Computed values

| formula | symmetry | theory | formation enthalpy [eV atom⁻¹] |
|---|---|---|---|
| KN2Ta | Pbca | DFT-r2SCAN | -1.12 |
| GaLuO3 | R-3 | DFT-r2SCAN | -2.88 |
| Fe5Co6Si | Immm | DFT-r2SCAN | -0.27 |
| O2Ti5 | C2/c | DFT-r2SCAN | -1.71 |
| MnFe6B2 | Immm | DFT-r2SCAN | -0.04 |
| C3CrFeTa2 | Cm | DFT-r2SCAN | -0.30 |
| Ag6F2O8SSe | F-43m | r2SCAN+rVV10 | -0.83 |
| La4Ti3O12 | P-1 | DFT-r2SCAN | -3.60 |